Computed values

Rb2PaUO6 (P4/mmm) | HSE06 | computed band gap E_g: 3.81 eV
Tutton salt Tl2Mg(SeO4)2·6H2O | HSE06 | computed band gap E_g: 5.47 eV
CsAuPuS3 (Cmcm) | HSE06 | computed band gap E_g: 1.22 eV
Ba2AgAu3Ga4 (P-4m2) | r2SCAN | computed band gap E_g: 0.00 eV
Pb2MgCl6 (P42/mnm) | HSE06 | computed band gap E_g: 4.54 eV
NiTiTe2 (Pmna) | HSE06 | computed band gap E_g: 0.00 eV
Cs2AgCrS4 (Fddd) | HSE06 | computed band gap E_g: 0.93 eV
Nb3Ni20B6 (Fm-3m) | r2SCAN | computed band gap E_g: 0.00 eV
InGa2 (Cmmm) | r2SCAN | computed band gap E_g: 0.00 eV
Mn2NiRh5B2 (P4/mbm) | r2SCAN | computed band gap E_g: 0.00 eV
C12H14MgN4O10 (P-1) | HSE06 | computed band gap E_g: 4.69 eV
Cs2CdHfTe4 (Fddd) | r2SCAN+rVV10 | computed band gap E_g: 2.39 eV